Calculated properties

monoclinic hafnium oxide, Al_Hf–Si_Hf center, charge 0, spin 1/2, about C1 symmetry, nucleus: O with 4 Hf at 2.14 to 2.32 Å, 2.49 Å from the atom with the most spin | HSE (remark: a lower, rearranged state exists) | ¹⁷O HFC principal value Aii (lowest in magnitude): -7.15 MHz | intermediate-magnitude principal value of the ¹⁷O hyperfine tensor: -7.30 MHz | ¹⁷O HFC principal value Aii (greatest in magnitude): -28.4 MHz | core-polarization contribution to the ¹⁷O isotropic hyperfine coupling constant: 5.63 MHz
sapphire (alumina), La_Al–Y_Al center, charge +2, spin 1, about C1 symmetry, nucleus: O with 3 Al at 1.88 to 1.97 Å, 1 O at 2.14 Å and 1 Y at 2.52 Å, 7.27 Å from the atom with the most spin | HSE | ¹⁷O HFC principal value Aii (lowest in magnitude): 11.0 MHz | intermediate-magnitude principal value of the ¹⁷O hyperfine tensor: 11.1 MHz | ¹⁷O HFC principal value Aii (greatest in magnitude): -114 MHz | core-polarization contribution to the ¹⁷O isotropic hyperfine coupling constant: 35.2 MHz